Computed values

When the band of the symmetric N-H stretch of NH2 bonded to Si (one mode per cell) at the reacting site after the step NH3(g) → NH2* + H* (at the two atoms of one dimer (bare Si and bare Si)) on clean Si(001)-2×1 (2.4 nm² cell) is calculated with r2SCAN+rVV10 (remark: not checked against measurements; this method's intensities are noisy on Si and Ge, and weak ones by twofold or more; the product may have lower forms), the integrated IR absorption intensity per cell, polarised along the surface normal is 3.6 km/mol.

When the band of the O-H stretch of OH bonded to Si (2 modes per cell) at the reacting site before the step Mo(CO)6 → Mo(CO)5* + CO on α-cristobalite SiO<sub>2</sub>(101) slab bearing 4.9 single silanols (≡Si-OH) per square nanometer of surface (cell covering 1.6 square nanometres) is calculated with rev-vdW-DF2 (remark: not checked against measurements), the integrated IR absorption intensity per cell, polarised along the surface normal is 6.1 km/mol.